Simulation summary

According to DFT (PBEsol), the (101) surface of La6Sn3O2 (I4/mmm) (14.3 Å film) has a work function of 2.3 eV.
According to N12, a (010) film of CN (thickness: approx. 11 Å) has a work function of 3.6 eV.
At the DFT (r2SCAN) level, a (110) slab of HfCrRuAl (F-43m) (t_film = 11.0 Å) shows a work function of 4.5 eV.
According to MS-PBEl, a (110) film of MgIr4 (about 13 Å thick ({210} on the underlying cubic axes)) has a work function of 5.0 eV.
At the PBEsol+SOC level, a (0001) film of Pt3Au2 (film thickness ~12 Å, {111}-oriented with respect to the parent cubic axes, Pd in place of the outermost Pt) (remark: doubtful) shows a work function of 5.4 eV.
At the r2SCAN+D3(BJ) level, the (110) surface of HfNbIn (I4mm) (17.5 Å film) shows a work function of 4.5 eV.
At the PBEsol+SOC level, a (110) slab of TiTa2 (I4/mmm) (t_film = 7.0 Å) shows a work function of 4.8 eV.
At the r2SCAN+rVV10 level, a (10-10) slab of Sc3RhAl3Si2 (P-62m) (t_film = 5.7 Å) shows a work function of 3.6 eV.